Calculated properties

Within LAK on r2SCAN geometries, a Ga atom (neighbours O at 1.81, 1.87 and 1.91 Å; nearest metal Zn at 3.00 Å; 1.74 Å from the defect) with the most spin in its sphere at an O vacancy (charge +1; the missing O was bonded to 2 Ga and 1 Zn; nearest metals Ga at 1.7 Å, Ga at 1.8 Å, Zn at 2.1 Å, Zn at 3.1 Å and Ga at 3.3 Å) in amorphous Ga-Zn-O with Ga:Zn = 2:1 (remark: not checked against measurements; a learned potential made the glass; the isotropic part lacks core polarization; this form is never the stable one in HSE06) is found to have a ⁶⁹Ga isotropic hyperfine coupling constant of 1685 MHz, a principal value of A(⁶⁹Ga) with the smallest magnitude of 1623 MHz, an intermediate-magnitude ⁶⁹Ga A-tensor principal component of 1624 MHz and a principal value of A(⁶⁹Ga) with the largest magnitude of 1809 MHz.

Within r2SCAN on HSE06 geometries, W on Hf's site next to Y on Zr's site in HfZrO4 (space group Pc) (polar orthorhombic phase, Hf and Zr in alternate (001) planes, charge -1, spin 1, about C1 symmetry, nucleus: O with 1 W at 2.05 Å, 1 Hf at 2.14 Å and 1 Zr at 2.16 Å, 2.05 Å from the atom with the most spin) is found to have an e²qQ/h for ¹⁷O of 2.65 MHz and a net unpaired spin inside the atomic Voronoi polyhedron of 0.074 electrons.

An O atom (neighbours Zn at 1.96 Å (which has 4 O), Zn at 1.97 Å (4 O), Zn at 2.02 Å (5 O), In at 2.14 Å (6 O)) in amorphous In-Zn-O with In:Zn = 1:5 (quenched, defect-free, sample ID 5) was studied in DFT (r2SCAN) (remark: not checked against measurements; a learned potential made the glass), where its initial-state O 1s core-level binding energy shift relative to the O average in the defect-free film equals -0.17 eV.

A pair made of a Li-on-Ga substitution and a Mg-on-Ga substitution in hexagonal gallium(III) nitride (net magnetization 2 μB (q = -1), 1 μB (q = -2)) was studied in DD-r2SCAN (remark: the pair isn't bound at some charges), where its (-1/-2) thermodynamic transition level above the valence band edge equals 1.28 eV and its (-1/-2) thermodynamic transition level below the conduction band edge equals 2.41 eV.

B3 (zinc blende) Al0.67Sc0.33N substitutionally doped with 2.08 cation% Si and 2.08 anion% C (cell and ions relaxed to zero stress, single Al31Sc16SiCN47 SQS cell) was studied in HSE06 on r2SCAN+rVV10 geometries (remark: this method missed its lab check), where its calculated band gap (counting any defect levels) equals 3.2 eV.

Within a mean-field microkinetic model on r2SCAN+rVV10//rev-vdW-DF2 (worse than guessing on published processes), thermal atomic layer deposition of WSi2 from WOF4 followed by SiH3N(CH3)2 on the Si-terminated (112) surface of tetragonal WSi2 (doses: 10 Pa for 2 s then 100 Pa for 10 s, with 5 s purges) (remark: this model missed its lab check; some by-products' volatility is assumed; saturation is unsure, as dense layers rebuild the surface; no growth of WSi2, with solid SiO2 favoured; that may be false, as this functional puts deposition too far uphill) is found to have a net growth per cycle of silicon at a deposition temperature of 300 °C of 0.012 atoms/nm² and a net growth per cycle of tungsten at a deposition temperature of 300 °C of 0.0060 atoms/nm².

Within DD-PBE0 + transition-state theory with r2SCAN prefactors, O-vacancy defect in a-In-Ga-Sn-O of metal composition In:Ga:Sn = 1:1:1 (atomic) (per-site values, averaged) (remark: a learned potential made the glass; not checked against measurements) is found to have a log10(rate/s⁻¹) at T = 100 °C, vacancy migration by the lowest-barrier single hop, charge +2 of 2.4, a log10(rate/s⁻¹) at T = 250 °C, vacancy migration by the lowest-barrier single hop, charge +2 of 5.5 and a log10(rate/s⁻¹) at T = 400 °C, vacancy migration by the lowest-barrier single hop, charge +2 of 7.2.

Within G0W0@ωB97X-D3(BJ)//ωB97X-D3(BJ), gaseous PtS (name: platinum monosulfide) (remark: not checked against measurements) is found to have a binding energy of occupied level 7, counted from the highest, with levels of like energy grouped of 12.6 eV, a binding energy of occupied level 8, counted from the highest, with levels of like energy grouped of 12.7 eV, a binding energy of occupied level 9, counted from the highest, with levels of like energy grouped of 13.4 eV, a binding energy of occupied level 10, counted from the highest, with levels of like energy grouped of 21.0 eV and a binding energy of occupied level 11, counted from the highest, with levels of like energy grouped of 22.3 eV.

Within r2SCAN ΔSCF on r2SCAN+rVV10 geometries, a C atom (in C8H23OSb2Si2; bonded to 3 H and C) of the adsorbed product of the step O-Sb(OEt)2* + Sb(SiMe3)3 → O-Sb(OEt)(Sb(SiMe3)2)* + SiMe3(OEt) (earlier: Sb(OEt)3 binds at O-H and loses OEt as EtOH) on silanol-terminated SiO2 (α-cristobalite, (101) face) with 4.9 single ≡Si–OH sites per nm² (at a coverage of 0.61/nm²) (remark: not checked against measurements; the product may have lower forms; less sure, as electrons probably drifted into a level that the hole pulls down) is found to have a core-level C 1s binding-energy shift (relative to C bonded to 3 H and C in gaseous Sb(OEt)3) of -0.17 eV and a final-state (screening) part of the C 1s shift (relative to C bonded to 3 H and C in gaseous Sb(OEt)3) of -0.79 eV.

HgI2 in solid form (sheet structure in P42/nmc, primitive cell of 8 formula units) was studied in rev-vdW-DF2 (remark: this method missed its lab check on differences between like compounds; melting and decomposition are ignored; this functional's sublimation energies depend on the pseudopotentials), where its decadic logarithm of the saturation pressure p_sat in Pa at 25 °C equals -2.0, its decadic logarithm of the saturation pressure p_sat in Pa at 100 °C equals 1.0, its decadic logarithm of the saturation pressure p_sat in Pa at 150 °C equals 2.4, its decadic logarithm of the saturation pressure p_sat in Pa at 200 °C equals 3.5 and its solid–vapour equilibrium temperature at 1 Torr equals 413 K.

Within DFT (r2SCAN), atomic Co incorporated interstitially in silicon-rich a-SiN:H ([H] = 13 at.%) (charge state -1, averaged over the lowest-energy site in each cell) (remark: the glass is a bond-switching model) is found to have a total magnetic moment of 1 μ_B.

Within DFT (r2SCAN), the 12 O atoms (those within 4 Å of the defect) at an O vacancy holding one H (charge +1; as H on metal; the missing O was bonded to 3 In; nearest metals In at 2.0 Å, In at 2.0 Å, In at 2.2 Å, Zn at 3.3 Å and In at 3.6 Å) in amorphous In-Zn-O with In:Zn = 5:1 (remark: not checked against measurements; a learned potential made the glass; without the cell's charged background, about 0.2 eV higher per unit of positive charge) is found to have a mean initial-state O 1s core-level shift (CLS) in binding energy vs. the same atoms without the defect of 0.20 eV.